DFT results

[PW91] monoclinic Ga4PAs3 [Pc], +3% biaxial strain in the (010) plane: energy relative to the unstrained cell = 17.74 meV/atom, mean in-plane stress, positive in tension = 3.893 GPa
[SevenNet-l3i5+D3(BJ) (machine-learned potential)] zincblende indium(III) phosphide [F-43m], +2.4% biaxial strain in the (001) plane: energy relative to the unstrained cell = 10.58 meV/atom, mean in-plane stress, positive in tension = 2.685 GPa
[PBE] trigonal InGaAlP3 [P3m1], -1.5% uniaxial strain along [1-100]: energy relative to the unstrained cell = 1.781 meV/atom, uniaxial stress, positive in tension = -1.633 GPa
[PET-OMat-S (machine-learned potential)] tetragonal AgAu2N [P4/mmm], +1% biaxial strain in the (001) plane, other dimensions held: energy relative to the unstrained cell = 3.044 meV/atom, mean in-plane stress, positive in tension = 2.343 GPa
[rigid-ion Morse (force field)] MgZn4O5 [R3m], +1.5% biaxial strain in the (0001) plane: energy relative to the unstrained cell = 3.991 meV/atom, mean in-plane stress, positive in tension = 3.586 GPa
[PET-OMAD-S (machine-learned potential)] trigonal CdZnO2 [P3m1], -2.25% biaxial strain in the (0001) plane, other dimensions held: energy relative to the unstrained cell = 10.82 meV/atom, mean in-plane stress, positive in tension = -5.804 GPa
[PET-MAD-S 1.6+D3(BJ) (machine-learned potential)] zinc-blende AlP [F-43m], +1.5% uniaxial strain along [001], other dimensions held: energy relative to the unstrained cell = 1.890 meV/atom, uniaxial stress, positive in tension = 1.915 GPa
[MACE-MPA-0+D3(BJ) (machine-learned potential)] hexagonal Ca5As3H [P63/mcm], +2% biaxial strain in the (0001) plane, other dimensions held: energy relative to the unstrained cell = 8.784 meV/atom, mean in-plane stress, positive in tension = 3.009 GPa
[PBEsol] tetragonal Pb2SSe [P4/mmm], +2% uniaxial strain along [001]: energy relative to the unstrained cell = 4.221 meV/atom, uniaxial stress, positive in tension = 2.447 GPa
[PET-OMat-S (machine-learned potential)] monoclinic Ta6CN2 [C2/m], +2.4% biaxial strain in the (001) plane: energy relative to the unstrained cell = 11.03 meV/atom, mean in-plane stress, positive in tension = 4.992 GPa
[PET-MAD-S 1.6 (machine-learned potential)] monoclinic Si5C3 [Pm], +2% uniaxial strain along [100], other dimensions held: energy relative to the unstrained cell = 4.830 meV/atom, uniaxial stress, positive in tension = 6.189 GPa
[PET-OMat-S (machine-learned potential)] beta1-trinickel silicide, +2.4% biaxial strain in the (111) plane: energy relative to the unstrained cell = 16.23 meV/atom, mean in-plane stress, positive in tension = 9.396 GPa
[PBEsol] fluorite-type lead(II) fluoride, +2.4% biaxial strain in the (001) plane, other dimensions held: energy relative to the unstrained cell = 9.125 meV/atom, mean in-plane stress, positive in tension = 3.976 GPa
[MACE-MPA-0 (machine-learned potential)] orthorhombic CoNi2Si6 [Immm], -3% uniaxial strain along [100]: energy relative to the unstrained cell = 6.446 meV/atom, uniaxial stress, positive in tension = -5.016 GPa
[vdW-DF-cx] 2H-tin(IV) sulfide [P-3m1], +3.6% shear strain between [1-100] and [0001]: energy relative to the unstrained cell = 1.235 meV/atom, shear stress = 0.460 GPa
[PBEsol] hexagonal TaMo2B6 [P6/mmm], +4.5% shear strain between [11-20] and [1-100] (remark: doubtful): energy relative to the unstrained cell = 11.60 meV/atom
[PBE] monoclinic Zn2GaAl3O8 [Cm], +1.5% biaxial strain in the (001) plane: energy relative to the unstrained cell = 3.235 meV/atom, mean in-plane stress, positive in tension = 3.498 GPa
[Tersoff (force field)] orthorhombic Ge4Si [Imma], -2% biaxial strain in the (010) plane: energy relative to the unstrained cell = 10.54 meV/atom, mean in-plane stress, positive in tension = -3.945 GPa
[BLYP] monoclinic ScInN2 [Cm], -0.75% uniaxial strain along [010]: energy relative to the unstrained cell = 0.574 meV/atom, uniaxial stress, positive in tension = -2.079 GPa
[CHGNet 0.3.0 (machine-learned potential)] MnGa4 [Im-3m], -1% uniaxial strain along [110]: energy relative to the unstrained cell = 0.208 meV/atom, uniaxial stress, positive in tension = -0.415 GPa
[PET-OMAD-S (machine-learned potential)] HfSe2 [P21/c], -1% biaxial strain in the (100) plane: energy relative to the unstrained cell = 1.787 meV/atom, mean in-plane stress, positive in tension = -1.223 GPa
[PBE] orthorhombic MgCd2HgSe4 [Pmm2], -1.5% uniaxial strain along [010]: energy relative to the unstrained cell = 0.954 meV/atom, uniaxial stress, positive in tension = -0.645 GPa
[PET-OMat-S+D3(BJ) (machine-learned potential)] Be3B2O6 [P42/mnm], -3% uniaxial strain along [100], other dimensions held: energy relative to the unstrained cell = 6.721 meV/atom, uniaxial stress, positive in tension = -10.49 GPa
[rev-vdW-DF2] monoclinic Ge4SSe3 [Pm], -0.5% uniaxial strain along [001]: energy relative to the unstrained cell = 0.121 meV/atom, uniaxial stress, positive in tension = -0.260 GPa
[PET-OMat-S (machine-learned potential)] ferroelectric CDP, -0.8% biaxial strain in the (001) plane: energy relative to the unstrained cell = 0.361 meV/atom, mean in-plane stress, positive in tension = -0.473 GPa
[LAK] lonsdaleite silicon, -1% biaxial strain in the (10-10) plane: energy relative to the unstrained cell = 3.097 meV/atom, mean in-plane stress, positive in tension = -2.440 GPa
[PET-OMAD-S (machine-learned potential)] rhombohedral InBP2 [R3m], +1.2% biaxial strain in the (0001) plane: energy relative to the unstrained cell = 2.300 meV/atom, mean in-plane stress, positive in tension = 1.705 GPa
[PET-OMat-S (machine-learned potential)] MoHfP2 [P-3m1], +1.2% uniaxial strain along [11-20]: energy relative to the unstrained cell = 1.150 meV/atom, uniaxial stress, positive in tension = 1.883 GPa
[PET-OMat-S (machine-learned potential)] orthorhombic CoNi3Si8 [Pmmm], +2.25% shear strain between [001] and [100]: energy relative to the unstrained cell = 0.664 meV/atom, shear stress = 0.695 GPa
[GFN1-xTB (tight binding)] monoclinic Pb4Se3Te [C2/m], +1.5% biaxial strain in the (100) plane, other dimensions held: energy relative to the unstrained cell = 7.397 meV/atom, mean in-plane stress, positive in tension = 2.861 GPa
[SevenNet-l3i5 (machine-learned potential)] trigonal MgCdZn2O4 [P3m1], +0.75% biaxial strain in the (11-20) plane: energy relative to the unstrained cell = 0.758 meV/atom, mean in-plane stress, positive in tension = 1.230 GPa
[r²SCAN+rVV10] C40 tungsten disilicide, -1% biaxial strain in the (11-20) plane: energy relative to the unstrained cell = 4.860 meV/atom, mean in-plane stress, positive in tension = -5.953 GPa